Calculated properties

Crystal & Symmetry & Case & Theory & Remark & Result \\
\hline
SiC (silicon carbide) & F-43m & Mg_Si at the Si core of the 90° Shockley partial dislocation, Burgers vector 1/6⟨112⟩, line along ⟨110⟩, glide plane (111), core structure: glide set, with the double-period reconstruction, one defect per 12.3 Å of line & r2SCAN & not checked against measurements & (+1/0) transition level above the bulk valence band maximum for the defect at the dislocation core 0.66 eV; (0/-2) transition level above the bulk valence band maximum for the defect at the dislocation core 1.57 eV; charge transition level ε(+1/0) in the bulk, relative to the VBM 0.21 eV; charge transition level ε(0/-1) in the bulk, relative to the VBM 0.53 eV; charge transition level ε(-1/-2) in the bulk, relative to the VBM 1.00 eV \\
InP (indium phosphide) & F-43m & phosphorus vacancy in the indium core of the 90° Shockley partial, Burgers vector 1/6⟨112⟩, line along ⟨110⟩, glide plane (111), core structure: glide set, with the double-period reconstruction, one defect per 16.7 Å of line & HSE06 on r2SCAN geometries & not checked against measurements; includes the potential of a charged line, which depends on the cell & (+1/0) transition level above the bulk valence band maximum for the defect at the dislocation core 1.30 eV \\
GaP (gallium phosphide) & F-43m & Ni_i at the core of the undissociated screw dislocation, Burgers vector 1/2⟨110⟩, line along ⟨110⟩, core structure: glide set, reconstructed with a double period, one defect per 15.4 Å of line & r2SCAN & not checked against measurements & (0/-2) transition level above the bulk valence band maximum for the defect at the dislocation core 1.21 eV; charge transition level ε(+1/0) in the bulk, relative to the VBM 0.22 eV \\
GaAs (gallium arsenide) & F-43m & Au_Ga substitutional defect at a 90° Shockley partial with As core, Burgers vector 1/6⟨112⟩, line along ⟨110⟩, glide plane (111), core structure: glide set, with the double-period reconstruction, one defect per 16.0 Å of line & r2SCAN & not checked against measurements; includes the potential of a charged line, which depends on the cell & (-1/-2) transition level above the bulk valence band maximum for the defect at the dislocation core 0.49 eV \\